Calculated properties

Sr3Mn2P2F4 [I4/mmm, no. 139] by r2SCAN -> density 4.35 g/cm³, energy above competing phases 2 meV/atom, cohesive energy 4.81 eV/atom
ilmenite-type ZnTiO3 [R-3, no. 148] by r2SCAN+U -> density 5.18 g/cm³, energy above competing phases 11 meV/atom [measured: density = 5.16 g/cm³]